DFT-HSE06 run on Ba2La2MgTiO8 (Cmmm) finished: computed band gap = 4.33 eV